With HSE06, we obtain for SnGe5Pb2 (space group Pmm2, no. 25) (-2.25% uniaxial strain along [001]) a D(E) averaged from about 0.2 eV below to about 0.2 eV above E_F of 0.079 states/eV per atom.